LDA gives CmSe2 (P4/nmm, #129) (remark: doubtful: it includes the strain energy of another functional's geometry) an enthalpy of formation of -1.52 eV/atom.
MS0 predicts that In2AgSb (P4/mmm, #123) has an enthalpy of formation of 0.10 eV/atom.
r²SCAN predicts that KNaSrCaCl6 (R3, #146) has an enthalpy of formation of -2.50 eV/atom.
PET-OMat-S (machine-learned potential) predicts that SrAuZn2Ga (I4mm, #107) has an enthalpy of formation of -0.45 eV/atom.
MS2 gives MgGeSbAs (Ama2, #40) (ordering with C2 symmetry, 58% of pairs unlike) (remark: doubtful: it includes the strain energy of another functional's geometry) an enthalpy of formation of -0.11 eV/atom.
PET-OMAD-S (machine-learned potential) predicts that BrI (P63/mmc, #194) (remark: doubtful: it includes the strain energy of another functional's geometry) has an enthalpy of formation of 0.09 eV/atom. In the lab, BrI (Cmc21) shows a formation enthalpy of -10.5 kJ/mol (298 K).
LDA gives LiYO2 (P4/nmm) (remark: doubtful: it includes the strain energy of another functional's geometry) an enthalpy of formation of -3.20 eV/atom.
r2SCAN+D3(BJ) predicts that TiSn4 (Cmmm) has an enthalpy of formation of -0.16 eV/atom.
r²SCAN gives ordered Zn3Ga0.5Al0.5 (Amm2, #38) (remark: doubtful: it includes the strain energy of another functional's geometry) an enthalpy of formation of 0.05 eV/atom.
RPA@r2SCAN predicts that CaPd5 (F-43m, #216) (remark: doubtful: it includes the strain energy of another functional's geometry) has an enthalpy of formation of -0.30 eV/atom.
r²SCAN gives Mg3Hg3Se5Te (P3m1, #156) an enthalpy of formation of -0.82 eV/atom.
LDA predicts that CoNiAgCu (Pmm2, #25) (remark: doubtful: it includes the strain energy of another functional's geometry) has an enthalpy of formation of 0.31 eV/atom.